Computed values

According to r2SCAN shifted to the HSE06 gap, YScCmSbO₇ (space group Imma, no. 74) has a long-wavelength refractive index of 1.98, a clamped-ion dielectric permittivity ε(∞) of 3.91, a real part of the complex refractive index at 589 nm of 2.01, a birefringence in the long-wavelength limit of 0.011, a birefringence at 589 nm of 0.011 and a constringence of 43. At the r2SCAN shifted to the HSE06 gap level, KAsTeO6 (space group P312) shows a long-wavelength refractive index of 1.73, a clamped-ion dielectric permittivity ε(∞) of 3.00, a real part of the complex refractive index at 589 nm of 1.76, a birefringence in the long-wavelength limit of 0.077, a birefringence at 589 nm of 0.084 and a constringence of 45. At the r2SCAN+rVV10 shifted to the HSE06 gap level, K₂Tb₂ZrS₆ (space group C2/m, no. 12) shows a long-wavelength refractive index of 2.25, a clamped-ion dielectric permittivity ε(∞) of 5.08, a real part of the complex refractive index at 589 nm of 2.40, a birefringence in the long-wavelength limit of 0.184, a birefringence at 589 nm of 0.249 and a constringence of 10. According to r2SCAN shifted to the HSE06 gap, Sc₂IrO₆ (space group P4₂/mnm, no. 136) has a long-wavelength refractive index of 2.70, a clamped-ion dielectric permittivity ε(∞) of 7.30, a real part of the complex refractive index at 589 nm of 3.32, a birefringence in the long-wavelength limit of 0.108, a birefringence at 589 nm of 0.277 and a direct absorption edge (α = 1 μm⁻¹) of 1.60 eV.